Simulation summary

PBEsol run on Al2BP2As in P3m1, No. 156, -1.5% (10-10) biaxial strain, out-of-plane dimension fixed finished: strain-induced change in total energy = 6.501 meV/atom, direction-averaged in-plane stress σip (positive for tension) = -3.891 GPa
r²SCAN+D3(BJ) run on SiP in R3m, at 4 GPa finished: volumetric change = -8.428 %
PBEsol run on Ta2Ti3C2N3 in P-6m2, No. 187 finished: V/N = 10.3 Å^3/atom
PBEsol run on MnPd5 in P-62m, No. 189, [1-100]–[11-20] shear strain: +2.25% (remark: not the ground state) finished: average distance from each atom to its closest neighbor = 2.706 Å, min. Mn–1NN distance = 2.705 Å, maximum first-shell bond length around manganese = 2.770 Å